DFT results

Within r2SCAN+rVV10, BaHfBr6 [C2/m] is found to have a mean electron effective mass of 1.30 electron masses.
Within DFT-r2SCAN, AlSn₂Sr [P2₁/m] is found to have a field gradient Vzz (Sr) of 2.20 ×10²¹ V/m², a field gradient's asymmetry (Sr) of 0.35, a quadrupole coupling size (Sr) of 16.2 MHz, a highest NQR line (Sr) of 2.68 MHz, a field gradient Vzz (Al) of 1.33 ×10²¹ V/m² and a field gradient's asymmetry (Al) of 0.61.
Within DFT-r2SCAN, Ta6FeSn2 [P-62m] is found to have a net magnetic moment of 0.00 μB per atom.
ScHfPd4Si2 [Amm2] was studied in DFT-r2SCAN, where its shear modulus equals 68.9 GPa, its Young's modulus equals 182 GPa, its Poisson ratio equals 0.32, its density equals 9.25 g/cm³, its hydrostatic bulk modulus equals 169 GPa and its universal anisotropy index equals 0.84.
Within DFT-r2SCAN, BCoFe [Fmmm] is found to have a reflectance (450 nm) of 53 %, a reflectance (550 nm) of 52 %, a reflectance (633 nm) of 56 % and a reflectance (650 nm) of 57 %.
Within DFT-r2SCAN, Ag₄In₃MgSr₂ [P-4m2] is found to have a mean Bader basin volume (Sr) of 21.4 Å³, a mean Bader basin volume (Mg) of 9.4 Å³, a mean Bader basin volume (Ag) of 29.4 Å³ and a mean Bader basin volume (In) of 27.9 Å³.
Within r2SCAN+U, HgCoNpO6 [C2/c] is found to have an energy above hull of 115 meV/atom and a density of 8.07 g/cm³.
Within r2SCAN+rVV10, Ba₄RhSe [C2/m] is found to have an elastic constant (C46) of 0.6 GPa.